Calculated properties

[DFT-HSE06] Al₂S₃ (Cm, No. 8): harmonic average of the effective mass of holes over crystal directions = 1.063 m₀
[r2SCAN+SOC] Al₄PtCa(110) (Cmcm, No. 63), d_slab = 12.1 Å: DOS near EF (about ±0.2 eV) = 0.343 states/eV per atom
[DFT-r2SCAN] Pt₃Co (Pmmm, No. 47): heat of formation = -0.09 eV per atom
[DFT-r2SCAN] RuLaBa₂O₆ (R3̄, No. 148), Y substitutional on La, 1 in every 4 substituted (remark: not the ground state): total magnetization of the cell = 12 μ_B, maximum local spin moment = 1.822 μ_B
[DFT-r2SCAN] CaPt6B2 (P6/mmm), (10-11) surface, 10.8 Å film: average nearest-neighbor distance = 2.221 Å, geometric slab thickness excluding atomic radii = 9.024 Å, minimum atomic pair distance r_min = 2.085 Å
[DFT-HSE06] RhNb(101) (P4/mmm, No. 123), d_slab = 6.8 Å: calculated E_gap = 0.00 eV; vs measured: bulk RhNb (L1_0, P4/mmm): band gap 0 eV (a metal, no gap)
[DFT-r2SCAN] MgRu2Ge2 (I4/mmm): unit-cell edge length a = 4.215 Å, lattice constant c = 9.537 Å, density = 7.285 g/cm^3, average nearest-neighbor distance = 2.562 Å, minimum atomic pair distance r_min = 2.407 Å
[DFT-r2SCAN] Sc₄SiAsS₂ (P2/m, No. 10), Zn substitutional on Si, 1 in every 4 substituted: DOS near EF (about ±0.4 eV) = 0.331 states/eV per atom